With r2SCAN, we obtain for interstitial C in zinc-blende SiGe in F-43m (an ordered alloy, in its lowest form at each charge) (remark: not checked against measurements) a lowest principal value of the elastic dipole (positive if it expands the crystal) (charge -1, Fermi level at the valence band top) of -5.7 eV, a middle principal value of the elastic dipole (positive if it expands the crystal) (charge -1, Fermi level at the valence band top) of 3.9 eV and a highest principal value of the elastic dipole (positive if it expands the crystal) (charge -1, Fermi level at the valence band top) of 15.6 eV.
Calculations on oxygen-site nitrogen (N_O) in theta-aluminum oxide (in its lowest form at each charge) with HSE06 (remark: the supercell may bias an open shell's anisotropy; not checked against measurements) yield a lowest principal value of the elastic dipole (positive if it expands the crystal) (charge 0) of 0.6 eV, a middle principal value of the elastic dipole (positive if it expands the crystal) (charge 0) of 4.0 eV and a highest principal value of the elastic dipole (positive if it expands the crystal) (charge 0) of 4.6 eV.
Calculations on Mg on Ga's site next to interstitial F in wurtzite GaN in P63mc (in its lowest form at each charge) with HSE06 (remark: not checked against measurements) yield a lowest principal value of the elastic dipole (positive if it expands the crystal) (charge 0) of 11.8 eV, a middle principal value of the elastic dipole (positive if it expands the crystal) (charge 0) of 13.3 eV and a highest principal value of the elastic dipole (positive if it expands the crystal) (charge 0) of 21.4 eV.
With HSE06, we obtain for boron at an interstitial site (Bᵢ) in GaAs (gallium(III) arsenide) (in the lowest form on its migration path) (remark: a rival form or path lies close; the same calculation in r2SCAN missed its lab check) a lowest principal value of the elastic dipole (positive if it expands the crystal) (charge -1, Fermi level at the valence band top) of -1.5 eV, a middle principal value of the elastic dipole (positive if it expands the crystal) (charge -1, Fermi level at the valence band top) of 3.1 eV and a highest principal value of the elastic dipole (positive if it expands the crystal) (charge -1, Fermi level at the valence band top) of 15.3 eV.
Calculations on Ni on Co's site in B20 CoSi in P213 with r2SCAN (remark: a doubtful electronic state; not checked against measurements) yield a lowest principal value of the elastic dipole (positive if it expands the crystal) of 0.6 eV, a middle principal value of the elastic dipole (positive if it expands the crystal) of 0.6 eV and a highest principal value of the elastic dipole (positive if it expands the crystal) of 1.5 eV.
With r2SCAN, we obtain for the complex formed by the carbon vacancy and carbon-site boron (V_C–B_C) in 4H-silicon carbide (in its lowest form at each charge) (remark: not checked against measurements) a lowest principal value of the elastic dipole (positive if it expands the crystal) (charge +1, Fermi level at the valence band top) of 4.5 eV, a middle principal value of the elastic dipole (positive if it expands the crystal) (charge +1, Fermi level at the valence band top) of 5.5 eV and a highest principal value of the elastic dipole (positive if it expands the crystal) (charge +1, Fermi level at the valence band top) of 9.1 eV.
Calculations on Co on Sc's site in L12 Al3Sc in Pm-3m with RPBE (remark: not checked against measurements) yield a lowest principal value of the elastic dipole (positive if it expands the crystal) of -5.2 eV, a middle principal value of the elastic dipole (positive if it expands the crystal) of -5.2 eV and a highest principal value of the elastic dipole (positive if it expands the crystal) of 0.6 eV.
With HSE06, we obtain for helium at an interstitial site (Heᵢ) in ZnO (zinc(II) oxide) (in the lowest form on its migration path) (remark: not checked against measurements) a lowest principal value of the elastic dipole (positive if it expands the crystal) (charge 0) of 2.0 eV, a middle principal value of the elastic dipole (positive if it expands the crystal) (charge 0) of 3.3 eV and a highest principal value of the elastic dipole (positive if it expands the crystal) (charge 0) of 3.3 eV.
With PBEsol, we obtain for magnesium at an interstitial site (Mgᵢ) in cubic yttria in Ia3̄, No. 206 (in the lowest form on its migration path) (remark: a rival form or path lies close; not checked against measurements) a lowest principal value of the elastic dipole (positive if it expands the crystal) (charge +2, Fermi level at the valence band top) of 8.4 eV, a middle principal value of the elastic dipole (positive if it expands the crystal) (charge +2, Fermi level at the valence band top) of 9.4 eV and a highest principal value of the elastic dipole (positive if it expands the crystal) (charge +2, Fermi level at the valence band top) of 11.3 eV.
Calculations on the complex formed by fluorine at an interstitial site and indium-site tungsten (Fᵢ–W_In) in InGaZnO₄ (IGZO) in P2/m, No. 10 (with its cations ordered, in its lowest form at each charge) with r2SCAN (remark: the supercell may bias an open shell's anisotropy; not checked against measurements) yield a lowest principal value of the elastic dipole (positive if it expands the crystal) (charge +1, Fermi level at the valence band top) of 4.5 eV, a middle principal value of the elastic dipole (positive if it expands the crystal) (charge +1, Fermi level at the valence band top) of 4.8 eV and a highest principal value of the elastic dipole (positive if it expands the crystal) (charge +1, Fermi level at the valence band top) of 13.6 eV.
Calculations on the complex formed by the cobalt vacancy and cobalt-site tantalum (V_Co–Ta_Co) in fluorite-type cobalt disilicide (in the lowest form on its migration path) with RPBE (remark: not checked against measurements) yield a lowest principal value of the elastic dipole (positive if it expands the crystal) of 6.8 eV, a middle principal value of the elastic dipole (positive if it expands the crystal) of 10.9 eV and a highest principal value of the elastic dipole (positive if it expands the crystal) of 11.1 eV.
With HSEsol, we obtain for the complex formed by hydrogen at an interstitial site and silicon-site boron (Hᵢ–B_Si) in Si₂N₂O (disilicon dinitride oxide) in Cmc2₁, No. 36 (in its lowest form at each charge) (remark: the supercell may bias an open shell's anisotropy; not checked against measurements) a lowest principal value of the elastic dipole (positive if it expands the crystal) (charge +1, Fermi level at the valence band top) of -14.9 eV, a middle principal value of the elastic dipole (positive if it expands the crystal) (charge +1, Fermi level at the valence band top) of -10.8 eV and a highest principal value of the elastic dipole (positive if it expands the crystal) (charge +1, Fermi level at the valence band top) of -8.3 eV.